Computed values

the reaction Ni(Me-amd)2(g) + 8 H2O(g) → Ni(s) + 4 CO2(g) + 4 HCN(g) + 15 H2(g), Me-amd: N,N'-dimethylacetamidinate / r2SCAN+rVV10//rev-vdW-DF2 (remark: this method missed its lab check, putting depositions too far uphill) / reaction energy (electronic): 11.95 eV / reaction free energy ΔG(T = 200 °C, p_i = 1 bar for each gas): 0.67 eV / reaction free energy ΔG(T = 300 °C, p_i = 1 bar for each gas): -1.04 eV / reaction free energy ΔG(T = 400 °C, p_i = 1 bar for each gas): -2.78 eV